## cubic CoAl (Pm-3m, #221), one P atom captured by the Al monovacancy, 8 Co and 6 Al around the phosphorus atom
PBEsol on rescaled r2SCAN geometries results
remark: not checked against measurements; run without spin, though r2SCAN would give the crystal moments; the small cell strains the interstitial, raising its energy
vacancy trapping energy of interstitial phosphorus neglecting zero-point energy (positive when trapping is favorable): 8.15 eV
E_b(P–vacancy) for interstitial P (positive = bound, incl. r²SCAN ZPE): 8.18 eV

## Ni3Al (Pm-3m), P trapped at a vacancy of Ni, P next to 8 Ni and 4 Al
r2SCAN results
remark: not checked against measurements; run without spin, though r2SCAN would give the crystal moments
vacancy trapping energy of interstitial phosphorus neglecting zero-point energy (positive when trapping is favorable): 3.21 eV
interstitial P–vacancy binding energy including zero-point energy (positive = attractive): 3.25 eV